{"compound": "Zn2Sr2Sb2O (10-11) surface", "space_group": "No. 194", "system": "terminated by a half-occupied layer of SrZn2, with O beneath", "method": "r²SCAN", "calculated band gap at the surface [eV]": 0.92}
{"compound": "CuC5N2H5I (121) surface", "space_group": "No. 2", "system": "H-terminated, with I beneath", "method": "r2SCAN+rVV10", "calculated band gap at the surface [eV]": 0.63}